DFT results

crystal; space group; case; functional; remark; result
NiSi; Pnma; K migration by the vacancy mechanism, on Si's site, paired with a vacancy of Si, axes b < a < c; r²SCAN; -; "Bader charge on K in the most stable configuration 0.64 e; magnetic moment of the potassium atom in the minimum-energy configuration 0 μB; defect relaxation volume in the ground state 12.3 Å3; d_min(K-Ni) in the lowest-energy configuration 2.64 Å; d_min(K-Si) in the lowest-energy configuration 2.81 Å"
amorphous In-Ga-Zn-O (In:Ga:Zn = 2:1:2); -; "O atom (bonded to 2 Ga and 1 Zn; 3.21 Å from the defect) at an O vacancy holding one H (charge -1; as H on metal; the missing O was bonded to 1 In, 1 Ga and 1 Zn; nearest metals Ga at 1.5 Å, Zn at 1.9 Å, In at 2.0 Å, Zn at 3.4 Å and Zn at 3.7 Å)"; HSE06 on r²SCAN geometries; "such values missed their lab check; a learned potential made the glass; it may ionize in a larger cell; metals trap two of the electrons, and in HSE06 such forms are almost never as stable as charge +1; the sign means little, as η is near 1"; NQCC C_Q for ¹⁷O -4.36 MHz
reactant complex of the gas-phase insertion Ni(tmeda)Cl2 + SiCl2 → Ni(SiCl3)(tmeda)Cl; -; "triplet; tmeda: tetramethylethylenediamine"; PBE0-D3(BJ)//ωB97X-D3(BJ); not checked against measurements; enthalpy change from the free reactants at 298 K -107.1 kJ/mol
Ta atom inserted into amorphous SiO2; -; charge state +1, averaged over cells; HSE06 on r²SCAN geometries; "the same calculation in r2SCAN missed its lab check; a learned potential made the glass; a lower path may be missing; an electronic state is unsure"; E_m (10 Å, from lowest-energy site) 3.64 eV
reaction Si2H6* → 2 SiH3* on Si-terminated Mo3Si(110) precovered with 5.9 I per nm²; -; A = 1.35 nm²; r²SCAN+rVV10//rev-vdW-DF2; "the same calculation in rev-vdW-DF2 missed its lab check on clean surfaces' barriers; it may split as it lands; the layer rearranges into a higher form than its reference, and a lower one may exist"; activation energy (E_a) relative to the adsorbed reactant state 1.96 eV
4H-SiC(0001) with a monolayer of H (one on each outermost Si atom); -; "etch step (*C)Si(OH)3 + H2O(g) → *CH + Si(OH)4(g) (H2O breaking the last Si-C back bond; once the site has reacted with 2 H2O), in-plane cell area of 0.98 nm²"; HSE06-D3(BJ)//r²SCAN+rVV10; "not checked against measurements; may include the relief of strain in an etched pit; on the hexagonally stacked one of this polytype's two terraces"; "energy of reaction for infinitely separated reactants and products -2.64 eV; E(adsorbed products) − E(separated reactants) -3.24 eV; desorption energy of the gas-phase product 0.60 eV"
tetragonal (P42/nmc) ZrO2 with Sr on 3.12% of the cation sites, compensating vacancies on 1.56% of the O sites and uncompensated vacancies on 3.12% of the O sites; -; stress-free, one quasi-random Zr31SrO61 cell; r²SCAN; "the same calculation in r2SCAN+rVV10 missed its lab check; the tetragonal cell has distorted in this method"; energy above the polar orthorhombic phase (Pca2_1) 8.8 meV per formula unit
C (carbon); Fd-3m, no. 227; W on a lattice site, total spin moment of 1 μB in the +1 charge state and 2 μB in the 0 charge state; r²SCAN; -; "ΔQ (+1/0) 0.33 amu^½ Å; maximum ionic displacement between the +1 and 0 charge states 0.02 Å"
AlN(10-10) (clean surface); -; "surface N atom (bonded to 3 Al, and to Si of the adsorbate; 0.2 Å above the adsorbate-free surface's top heavy atom) beside the adsorbed product of the step Si2Cl6 → SiCl3* + SiCl3* (SiCl3 = trichlorosilyl), adsorbed at a surface density of 1.08 × 10¹⁴ per cm²"; r²SCAN+rVV10; the product may have lower forms; "minimum N–Al bond length 2.00 Å; longest N–Al bond 2.03 Å; nitrogen–silicon bond distance to the adsorbate 1.69 Å"
MgO (magnesium oxide); -; Ti incorporated on the Mg sublattice neighboring a vacancy on the O sublattice, charge 0, spin 1, about C4v symmetry, nucleus: Ti with 5 O at 2.14 to 2.27 Å, part of the defect and with the most spin; DD-PBE0 on HSE06 geometries; -; site spin magnetisation (Voronoi-cell integration) 1.675 electrons
the gas-phase abstraction Nb(CH3)3Cl2 + NH2 → Nb(CH2)(CH3)2Cl2 + NH3; -; -; transition-state theory with Eckart tunneling on PBE0-D3(BJ)//ωB97X-D3(BJ); not checked against measurements; "log₁₀ of the rate coefficient in cm³ molecule⁻¹ s⁻¹ at 100 °C in the high-pressure limit -13.6; log₁₀ of the rate coefficient in cm³ molecule⁻¹ s⁻¹ at 200 °C in the high-pressure limit -13.4; log₁₀ of the rate coefficient in cm³ molecule⁻¹ s⁻¹ at 300 °C in the high-pressure limit -13.2; log₁₀ of the rate coefficient in cm³ molecule⁻¹ s⁻¹ at 400 °C in the high-pressure limit -13.1"
alpha-aluminum oxide; -; Ru incorporated on the Al sublattice, charge +2, spin 3/2, about C3 symmetry, nucleus: O with 4 Al at 1.85 to 2.00 Å, 3.48 Å from the atom with the most spin, mean of 3 alike; PBEsol on HSE06 geometries; -; "isotropic part of the ¹⁷O hyperfine tensor -0.87 MHz; axial component of the ¹⁷O hyperfine tensor, (A∥ − A_iso)/2 -0.79 MHz; ¹⁷O quadrupolar coupling constant C_Q 2.07 MHz; site spin magnetisation (Voronoi-cell integration) 0.011 electrons"
single Ar atom on a freestanding 1H-WSe2 monolayer with one Se vacancy in the top surface; -; physisorption minimum, upper side of the sheet; r²SCAN+rVV10; -; "z coordinate above the sheet's mid-plane 3.34 Å; in-plane radial distance r from the defect center 2.07 Å; Ar Bader charge -0.01 e; nearest-neighbor distance from guest Ar to sheet Se 3.85 Å; maximum displacement d_max of any atom in the sheet 3.70 Å; net spin magnetic moment μ_s 0.00 μB"
Ag/o-Hf0.5Zr0.5O2/Ag stack in short circuit ((001)-oriented Pca2_1 film, (110)-oriented metal); -; 8 cation layers thick, ordered alloy, fcc Ag strained to match the film, abrupt interfaces, single domain, polarization relative to cubic fluorite; PBEsol with a finer k-mesh on r²SCAN+rVV10 geometries; "the same calculation in HSE06 missed its lab check; the electrode is strained by up to 6.8%; an electrode reconstructed"; "conduction-band offset from the electrode Fermi level (P away from the interface) 2.54 eV; conduction-band offset from the electrode Fermi level (P toward the interface) 2.06 eV; φ_Bp at the interface where P points from the electrode into the film 1.53 eV; Schottky barrier for holes Φ_Bp (P toward the contact) 2.01 eV"
surface obtained from the bare (111) face of bixbyite-structured In2O3 by exchanging 5.1 O per nm² for 2 F apiece; -; cell area 1.78 nm²; r²SCAN+rVV10; a rebuilt layer, which a real surface needn't reach; "mean Bader charge before modification of surface In bonded to 2 F of the added atoms 1.91 e; final-state mean Bader charge of surface indium bonded to 2 added F 2.02 e; ⟨d(In–O)⟩ of the intact back bonds before modification for surface In bonded to 2 of the added F atoms 2.176 Å; mean d(In–O) of intact back bonds, post-modification, surface In with 2 added F 2.175 Å"
Sn(NMe2)4 adsorbed on fluorinated bixbyite Y2O3(111), with 3.1 bridging F per nm²; -; coverage 0.52 per nm², intact; r²SCAN+rVV10; not checked against measurements; adsorption energy, negative when adsorption is favourable -2.39 eV
reaction Ru(Me-amd)2(CO)* → Ru(Me-amd)2* + CO* on Al/Ru-terminated RuAl(110); -; Me-amd: N,N'-dimethylacetamidinate; harmonic transition-state theory on r²SCAN+rVV10//rev-vdW-DF2; "the same calculation in rev-vdW-DF2 missed its lab check on barriers; the saddle has no imaginary mode on a rigid slab; the barrier may be too low, as DFT didn't follow the whole path; the slab's lower magnetic state isn't used"; "log10 of the forward rate constant in s⁻¹ at 200 °C 11.6; log10 of the forward rate constant in s⁻¹ at 300 °C 11.9; log10 of the forward rate constant in s⁻¹ at 400 °C 12.2; log₁₀(k_−1/s⁻¹), reverse step, per site with θ = 1 for each reacting adsorbate, T = 300 °C 4.1"
clean (-111) face of ZrO2 in the monoclinic phase; -; "surface Zr atom (bonded to 6 O, and to N of the adsorbate; 1.3 Å below the adsorbate-free surface's top heavy atom) beside intact adsorbed NMe3, adsorbed at a surface density of 0.75 × 10¹⁴ per cm²"; r²SCAN+rVV10; -; "minimum Zr–O bond length 2.07 Å; longest Zr–O bond 2.24 Å; zirconium–nitrogen bond distance to the adsorbate 2.53 Å"
S substituting for Sc at the coincidence interface of Al3Sc(111) with N-terminated wurtzite AlN(000-1); -; one solute atom per 1.16 nm², matched at 4:13 surface cells, rotated by 13.9°, AlN strained by 3.2% and 3.2%; r²SCAN; "not checked against measurements; an idealized interface, with no sites tried inside the AlN; the conductor would break within itself first; the fracture surfaces are metastable; includes a transfer of charge that parted faces wouldn't have"; energy change on moving a substitutional solute atom from bulk Al3Sc to the AlN fracture surface -2.02 eV
the reaction SiCl3OH* → SiCl3* + OH* on Si-terminated tetragonal WSi2(112) precovered with 12.9 O per nm²; -; 1.24 nm² cell; optB88-vdW//rev-vdW-DF2; "not checked against measurements; the surface itself rearranges; it may split as it lands; the layer rearranges into a higher form than its reference, and a lower one may exist; may include a further rebuilding of the surface"; reaction energy for separately adsorbed reactants and products -0.26 eV
reaction H2* + Cl* → HCl* + H* on Al/Cu-terminated η2-CuAl(001) (axes b < c < a); -; -; harmonic transition-state theory on r²SCAN+rVV10//rev-vdW-DF2; the same calculation in rev-vdW-DF2 missed its lab check on barriers; "log10 of the site-normalized forward rate constant in s⁻¹ at unit coverages, 200 °C -8.0; log10 of the site-normalized forward rate constant in s⁻¹ at unit coverages, 300 °C -4.7; log10 of the site-normalized forward rate constant in s⁻¹ at unit coverages, 400 °C -2.4; log₁₀(k_−1/s⁻¹), reverse step, per site with θ = 1 for each reacting adsorbate, T = 300 °C 9.0"
zinc-blende GaAs; F-43m; N on As's site next to a vacancy of As, net spin 1 μB at charge 0 and 0 μB at charge -1, in a metastable form at charge 0; DD-r²SCAN; one charge is never the lowest (negative U); "ΔQ (0/-1) 10.45 amu^½ Å; maximum ionic displacement between the 0 and -1 charge states 0.95 Å"
hydroxylated monoclinic HfO2(-111), with 2.3 terminal OH and 2.3 bridging OH per nm²; -; "band of the torsion of OH bonded to Hf (mixed with the motion of the slab's own bonds; one mode per cell) at the reacting site before the step O-H* + SiH3(NSi2H6) → O-SiH3* + disilazane, 1.3 nm² cell"; r²SCAN+rVV10; "not checked against measurements; less sure, as it couples to atoms that were held"; out-of-plane IR intensity per cell 21 km/mol
low quartz (silica); -; S incorporated on the O sublattice neighboring a vacancy on the Si sublattice, charge -1, spin 1/2, about C1 symmetry, nucleus: Si with 4 O at 1.62 to 1.83 Å and 1 S at 2.26 Å, 2.26 Å from the atom with the most spin; PBEsol on HSE06 geometries; this charge is never the stable one; site spin magnetisation (Voronoi-cell integration) 0.017 electrons